HSE06 ΔSCF on r2SCAN geometries run on amorphous InGaZnO4 (a-InGaZnO4), O atom (of those within 4 Å) whose 1s level changes most at an O vacancy (charge 0) (remark: not checked against measurements; a learned potential made the glass; some sites may ionize in a larger cell; some sites include a lasting rearrangement of the glass) finished: avg. ΔBE(O 1s) (5 sites bonded to 1 In + 1 Ga + 2 Zn, vs. mean O BE of the defect-free film) = 0.21 eV, O 1s XPS binding energy shift from the oxygen average of the defect-free film, mean of the 4 sites coordinated to 1 In and 3 Zn = -0.34 eV
PBEsol ΔSCF on r2SCAN+rVV10 geometries run on SiO2(101) (α-cristobalite, OSiMe3: 2.4 nm⁻², OH: 2.4 nm⁻²), O atom (in CH2O2; bonded to C, and to Si of the surface; accepting an H bond from O) of reacted HCOOH (turned into C2H5O2 (with CH3 from the slab, on Si)), coverage 0.61 per nm² (remark: not checked against measurements; one of several forms of this termination; other products may be lower) finished: O 1s XPS chemical shift referenced to the O atom bonded to C in the free HCOOH molecule = -1.90 eV